crystal, space group, theory, remark, result
Tl₃Cu₄USe₆, #14, DFT (r2SCAN), -, calculated Eg (direct) 0.82 eV; calculated electronic band gap Eg with SOC included 0.56 eV
Sr₂CuO₂I, #166, hybrid DFT (HSE06), -, calculated Eg (direct) 4.11 eV; calculated electronic band gap Eg with SOC included 3.77 eV; calculated lowest direct energy gap with spin–orbit effects 3.99 eV
Cs2K2NaReO6, C2/m, hybrid DFT (HSE06), -, calculated Eg (direct) 3.44 eV; calculated electronic band gap Eg with SOC included 3.41 eV; calculated lowest direct energy gap with spin–orbit effects 3.41 eV
RbCuCdO₂, #13, DFT (r2SCAN), -, calculated Eg (direct) 2.03 eV
NaC₃O₃N₃H₃Cl, #194, hybrid DFT (HSE06), -, calculated Eg (direct) 5.75 eV; calculated electronic band gap Eg with SOC included 5.72 eV
NaHoCr2O8, I-4m2, hybrid DFT (HSE06), 4f levels left out, calculated Eg (direct) 3.48 eV
BaLa₂VO₅, #71, hybrid DFT (HSE06), -, calculated Eg (direct) 1.07 eV
ZnIn₂SnAs₄, #121, GW (G0W0 from HSE06), -, calculated Eg (direct) 0.66 eV; quasiparticle residue at the top of the valence band 0.75; CBM quasiparticle weight Z 0.77; calculated electronic band gap Eg with SOC included 0.56 eV; calculated lowest direct energy gap with spin–orbit effects 0.56 eV
PbNp(PO₄)₂, #148, r²SCAN+U, -, calculated Eg (direct) 2.66 eV; calculated electronic band gap Eg with SOC included 2.53 eV
Cs2KTlBr6, Fm-3m, hybrid DFT (HSE06), -, calculated Eg (direct) 2.60 eV; calculated electronic band gap Eg with SOC included 2.50 eV; calculated lowest direct energy gap with spin–orbit effects 2.50 eV
FrLiMgTe2, I-4m2, r²SCAN+rVV10, -, calculated Eg (direct) 2.96 eV; calculated electronic band gap Eg with SOC included 2.60 eV; calculated lowest direct energy gap with spin–orbit effects 2.69 eV
PbTaNbO₆, #163, hybrid DFT (HSE06), -, calculated Eg (direct) 3.83 eV; calculated electronic band gap Eg with SOC included 3.31 eV; calculated lowest direct energy gap with spin–orbit effects 3.53 eV
YBi₃Ru₄O₁₄, #166, hybrid DFT (HSE06), -, calculated Eg (direct) 1.07 eV
Ba₃InP₃, #64, hybrid DFT (HSE06), -, calculated Eg (direct) 1.28 eV; calculated electronic band gap Eg with SOC included 1.28 eV
La7PBr12, R-3, hybrid DFT (HSE06), -, calculated Eg (direct) 0.17 eV; calculated electronic band gap Eg with SOC included 0.17 eV; calculated lowest direct energy gap with spin–orbit effects 0.17 eV
dicesium tin hexaiodide double perovskite, -, hybrid DFT (HSE06), -, calculated Eg (direct) 0.77 eV; calculated electronic band gap Eg with SOC included 0.63 eV; calculated lowest direct energy gap with spin–orbit effects 0.63 eV
palladium(IV) fluoride, #64, hybrid DFT (HSE06), -, calculated Eg (direct) 1.00 eV; calculated electronic band gap Eg with SOC included 1.06 eV; calculated lowest direct energy gap with spin–orbit effects 1.06 eV
RbMnPdCl₆, #8, r²SCAN+U+rVV10, -, calculated Eg (direct) 0.28 eV
Li₂AcPO, #63, hybrid DFT (HSE06), -, calculated Eg (direct) 0.95 eV; calculated electronic band gap Eg with SOC included 0.96 eV; calculated lowest direct energy gap with spin–orbit effects 0.96 eV
TlYGeS₄, #11, hybrid DFT (HSE06), -, calculated Eg (direct) 2.90 eV; calculated electronic band gap Eg with SOC included 2.81 eV; calculated lowest direct energy gap with spin–orbit effects 2.83 eV
YCmS₃, #63, hybrid DFT (HSE06), -, calculated Eg (direct) 2.07 eV; calculated electronic band gap Eg with SOC included 1.64 eV
PbPtTiO₆, #163, hybrid DFT (HSE06), -, calculated Eg (direct) 1.77 eV; calculated electronic band gap Eg with SOC included 1.68 eV; calculated lowest direct energy gap with spin–orbit effects 1.68 eV
C12H8Cl2N2O5, P-1, hybrid DFT (HSE06), -, calculated Eg (direct) 2.46 eV; calculated electronic band gap Eg with SOC included 2.44 eV
Ca₂TeSe, #123, r²SCAN+rVV10, -, calculated Eg (direct) 2.08 eV; calculated electronic band gap Eg with SOC included 1.85 eV